| Compound | Space group | Case | Method | Remark | Result |
|---|---|---|---|---|---|
| (10-11) Co6MoSi6 surface | P6/mmm | 7.3-Å-thick slab | DFT (PBE) | - | density of states within about 0.2 eV of the Fermi energy 0.804 states/eV per atom |
| PbSnI4 | P2/m | sheet, 3-layer-thick film | PET-OMat-S+D3(BJ) (machine-learned potential) | - | cleavage energy 0.2 J/m2 |
| (010) TaWSi4 surface | Cmmm | 12.0-Å-thick slab | DFT (PBEsol) | - | density of states within about 0.2 eV of the Fermi energy 0.439 states/eV per atom |
| CsCl-type ScAg | - | zirconium-for-scandium substitution, site fraction 1/16 | DFT (PBE) | - | energy of substitution 0.8 eV |
| ordered Sn0.25Si1.25Ge0.5C | Pm | - | DFT (PBEsol) | doubtful: it includes the strain energy of another functional's geometry | E_f 0.4 eV/atom |
| TiCoGe2Si2 | R3m | neutral Ti interstitial, 24-atom cell | DFT (PBE) | - | maximum atomic displacement in the host lattice 0.208 Å |
| ordered Sn0.2Si0.8C | Cm | - | r2SCAN meta-GGA | doubtful: it includes the strain energy of another functional's geometry | E_f -0.1 eV/atom |
| ordered Rb0.25K0.75Bi2 | P-4m2 | - | PET-MAD-S 1.6 (machine-learned potential) | - | incompressibility 31 GPa |